{"compound": "In₅NP₄", "space_group": "R3m, No. 160", "system": "(112̄0) slab, 8.1 Å slab", "method": "HSE", "CBM depth below vacuum [eV]": 4.17}
{"compound": "Bi₂Se₂Te", "space_group": "Immm, No. 71", "system": "(100) slab, 8.5 Å slab", "method": "HSE", "CBM depth below vacuum [eV]": 4.01}
{"compound": "Li₃YAs₂", "space_group": "P3̄m1, No. 164", "system": "(112̄0) slab, 12.6 Å slab", "method": "HSEsol", "CBM depth below vacuum [eV]": 3.02}
{"compound": "InScO₃", "space_group": "R3m, No. 160", "system": "(112̄0) slab, 3.4 Å slab", "method": "DFT-LDA", "CBM depth below vacuum [eV]": 3.76}
{"compound": "SrMnF₆", "space_group": "R3̄m, No. 166", "system": "(112̄0) slab, 10.7 Å slab", "method": "HSE", "CBM depth below vacuum [eV]": 5.72}
{"compound": "CdSe", "space_group": "P4₂/mnm, No. 136", "system": "(001) slab, 6.5 Å slab", "method": "HSE", "CBM depth below vacuum [eV]": 3.83, "expt.": "CdSe (wurtzite, P63mc): electron affinity 4.95 eV (300 K)"}
{"compound": "Na3LaCl6", "space_group": "R-3", "system": "(11-20) surface, 14.0 Å film", "method": "r²SCAN", "CBM depth below vacuum [eV]": 2.97}
{"compound": "PbBi2Po4", "space_group": "R-3m", "system": "sheet, 1 layer", "method": "DFT-LDA", "CBM depth below vacuum [eV]": 4.35}
{"compound": "Na₂LiCoH₆", "system": "slab cut parallel to the (110) plane, thickness t ≈ 7 Å", "method": "mTASK", "CBM depth below vacuum [eV]": 1.18}
{"compound": "Al₂NP", "space_group": "Pmc2₁, No. 26", "system": "(110) slab, 15.1 Å slab", "method": "r2SCAN+D3(BJ)-ATM", "CBM depth below vacuum [eV]": 3.55}
{"compound": "Ba₂SrFeO₆", "space_group": "I4/m, No. 87", "system": "(100) slab, 11.8 Å slab", "method": "r²SCAN", "CBM depth below vacuum [eV]": 3.68}
{"compound": "Pb₂CdTe₃", "space_group": "P3̄m1, No. 164", "system": "(101̄0) slab, 11.6 Å slab", "method": "optB88-vdW", "CBM depth below vacuum [eV]": 4.23}
{"compound": "FrTlCl3", "space_group": "Fm-3m", "system": "(110) surface, 11.7 Å film", "method": "HISS", "CBM depth below vacuum [eV]": 4.68}
{"compound": "SrReF₆", "space_group": "Fm3̄m, No. 225", "system": "(001) slab, 13.0 Å slab", "method": "DFT-LDA", "CBM depth below vacuum [eV]": 4.10}
{"compound": "MgHg₂ZnS₄", "space_group": "R3m, No. 160", "system": "(112̄0) slab, 8.0 Å slab", "method": "GGA-PBEsol", "CBM depth below vacuum [eV]": 4.41}
{"compound": "Sr₂AlGeP", "space_group": "P2₁/m, No. 11", "system": "(010) slab, 4.2 Å slab", "method": "DFT-LDA", "CBM depth below vacuum [eV]": 1.66}